Calculated properties

Q: What does r2SCAN meta-GGA give for Sn3Pb6Si (space group R3m)?
A: The calculated bandgap is 0.00 eV.

Task: estimate the DFT (PBEsol) result for Cs5AgCl4 (space group No. 139).
Answer: volume 42.6 Å³/atom